DFT results

Within r²SCAN+rVV10, a (1 0 0)-oriented surface of triclinic rhenium sulfide selenide (space group P1̄) is found to have a surface energy of 0.19 J/m².